DFT results

formula; symmetry; case; theory; isomer shift at Ru nuclei with respect to a metallic Ru absorber [mm/s]; Mössbauer quadrupole coupling of ruthenium [mm/s]; Ru-site Vzz [×10²¹ V/m²]; ηQ(Ru)
tetragonal PtRuYGe2; I-4m2; Ru-99 Moessbauer spectrometry; DFT-r2SCAN; -0.56; -0.33; -4.26; 0.00
tetragonal GaRuSc2; P4/mmm; Ru-99 Moessbauer spectrometry; DFT-r2SCAN; -0.07; -0.29; -3.80; 0.00